DFT results

Formula  Case  Theory  Remark  Result
amorphous In-Ga oxide (In:Ga = 1:5)  O atom (neighbours Ga at 1.89 Å (which has 4 O), Ga at 1.95 Å (5 O), Ga at 2.13 Å (5 O), In at 2.64 Å (6 O); 1.8 Å from the defect) at an O vacancy (charge +2; the missing O was bonded to 3 Ga; nearest metals Ga at 1.9 Å, Ga at 1.9 Å, Ga at 2.0 Å, Ga at 3.5 Å and Ga at 3.6 Å)  r²SCAN  such values missed their lab check; a learned potential made the glass; the sign means little, as η is near 1  nuclear quadrupole coupling constant C_Q of ¹⁷O 4.09 MHz; EFG asymmetry parameter η 0.94
Mo((CH3)3CN)2(N(CH3)2)2 adsorbed on Mo(110) precovered with 5.7 CH3 per nm²  1.75 nm² cell  r²SCAN+rVV10//rev-vdW-DF2  the same calculation in rev-vdW-DF2 missed its lab check on clean surfaces  adsorption energy, with more negative values meaning stronger binding -0.98 eV